When ZnO (zinc(II) oxide) [P6<sub>3</sub>mc, no. 186] (wurtzite structure, in hydrostatic tension) is calculated with RPBE (remark: not checked against measurements; the crystal gives way abruptly), the ideal hydrostatic tensile strength (first maximum of the true stress) is 16.1 GPa and the average linear strain (engineering) at peak stress is 8.2 %.

We ran DD-r2SCAN on sulfur replacing oxygen (S<sub>O</sub>) in ordered Hf<sub>0.5</sub>Zr<sub>0.5</sub>O<sub>2</sub> [Pc, no. 7] (on the O site with 2 Hf + 2 Zr neighbours at a mean 2.19 Å, net spin 0 μB at charge +4 and 1 μB at charge +3, in a metastable form at charge +3) (remark: it has rearranged away from the named sites; one charge is never the lowest (negative U); an unsure charge correction; such values missed their lab check) and found that its structural relaxation energy of the q = +4 state from the atomic positions of the q = +3 state is 2.89 eV and its structural relaxation energy of the q = +3 state from the atomic positions of the q = +4 state is 2.18 eV.

We ran G0W0@ωB97X-D3(BJ)//ωB97X-D3(BJ) on gaseous Ta(OEt)2 (name: diethoxotantalum) (remark: not checked against measurements; a ground state's spin is unsure) and found that its IE of occupied level 13, numbered from the top with degenerate levels merged is 16.8 eV, its IE of occupied level 14, numbered from the top with degenerate levels merged is 20.3 eV, its IE of occupied level 15, numbered from the top with degenerate levels merged is 20.7 eV, its IE of occupied level 16, numbered from the top with degenerate levels merged is 24.0 eV, its IE of occupied level 17, numbered from the top with degenerate levels merged is 30.1 eV and its IE of occupied level 18, numbered from the top with degenerate levels merged is 30.7 eV.

When substitutional Bi on the Al site in tetragonal ordered Ga0.5Al0.5Sb [P-4m2] (an ordered alloy) is calculated with r2SCAN+rVV10, the no. of unpaired electrons for defect charge +2 is 0.0, the no. of unpaired electrons for defect charge +1 is 1, the no. of unpaired electrons for defect charge 0 is 0.0 and the Bi local moment for q = +1 (PAW sphere) is -0.03 Bohr magnetons.

We ran r2SCAN with semicore states on the 12 Zn atoms in amorphous indium gallium zinc oxide with an atomic ratio of In:Ga:Zn = 3:2:1 (defect-free, quenched sample 6) (remark: such values missed their lab check; a learned potential made the glass) and found that its average magnitude of the ⁶⁷Zn quadrupole coupling constant C_Q over all Zn atoms is 21.5 MHz, its average magnitude of C_Q(⁶⁷Zn) for the 7 Zn atoms bonded to 4 O is 20.8 MHz and its average magnitude of C_Q(⁶⁷Zn) for the 5 Zn atoms bonded to 5 O is 22.6 MHz.

When the reaction Si<sub>3</sub>H<sub>8</sub>* → SiH<sub>3</sub>SiHSiH<sub>3</sub>* + H* on Ni/Si-terminated NiSi(111) precovered with 1.9 (Cp) per nm² (1.54 nm² cell) is calculated with optB88-vdW//rev-vdW-DF2 (remark: not checked against measurements), the reaction energy with each species adsorbed separately is -1.41 eV.

We ran HSE06 ΔSCF on r2SCAN+rVV10 geometries on a Cl atom (bonded to Si, and to Si of the surface) of intact adsorbed SiH2Cl2 on bare (10-10) face of beta-Si<sub>3</sub>N<sub>4</sub> (coverage 0.76 per nm²) (remark: its lab check passed, but had no case like this; at best metastable, as a reacted form is lower) and found that its BE(Cl 2p3/2) relative to E<sub>vac</sub> of the surface prior to adsorption (single-line experimental calibration) is 206.83 eV.

We ran r2SCAN meta-GGA on interstitial Mn in ScAl7N8 [Cm] (an ordered alloy) (remark: a lower state may be missing) and found that its no. of unpaired electrons for defect charge +4 is 3, its no. of unpaired electrons for defect charge +3 is 2, its no. of unpaired electrons for defect charge +2 is 1, its no. of unpaired electrons for defect charge +1 is 0.0, its no. of unpaired electrons for defect charge -1 is 2 and its Mn local moment for q = +4 (PAW sphere) is 2.65 Bohr magnetons.

When the tantalum interstitial (Ta<sub>i</sub>) in MoC (molybdenum monocarbide) [P-6m2, no. 187] is calculated with PBEsol on r2SCAN geometries (remark: not checked against measurements; it pushes an atom of Mo off its site), the solution energy of Ta relative to bulk Ta is 8.29 eV.

We ran r2SCAN meta-GGA on a Ga atom (bonded to 5 O; 2.57 Å from the defect) at interstitial H (charge +1; as a hydroxyl; nearest metals Ga at 2.4 Å, Ga at 2.4 Å, Ga at 2.6 Å, Zn at 2.7 Å and Zn at 3.1 Å) in amorphous gallium zinc oxide with an atomic Ga:Zn ratio of 5:1 (remark: not checked against measurements; a learned potential made the glass; without the cell's charged background, about 0.2 eV higher per unit of positive charge; with the core hole its sign may differ) and found that its Ga 1s binding energy shift in the initial-state approximation, relative to the Ga mean in the pristine film is 0.05 eV and its initial-state Ga 1s core-level binding energy shift relative to the same atom in the defect-free structure is 0.06 eV.

We ran PBEsol on r2SCAN geometries on calcium replacing aluminum (Ca<sub>Al</sub>) in OsAl [Pm-3m, no. 221] (rich limits set by the pure elements or spontaneous vacancies, ignoring other compounds) (remark: not checked against measurements) and found that its heat of solution of bulk calcium at the Os-rich limit is 2.89 eV and its heat of solution of bulk calcium at the Al-rich limit is 3.59 eV.

When the reaction SiH2I2* → SiHI2* + H* on Si-terminated Mo3Si(110) precovered with 8.9 Cl per nm² (1.35 nm² cell) is calculated with harmonic transition-state theory on rev-vdW-DF2 (remark: this method missed its lab check on clean surfaces' barriers; it may split as it lands; the barrier may be too high, as the path starts above the reactants' lowest state; the surface itself rearranges; the layer rearranges into a higher form than its reference, and a lower one may exist), the log10(k<sub>1</sub>/s⁻¹), forward step, T = 200 °C is -13.8, the log10(k<sub>1</sub>/s⁻¹), forward step, T = 300 °C is -9.4 and the log10(k<sub>1</sub>/s⁻¹), forward step, T = 400 °C is -6.2.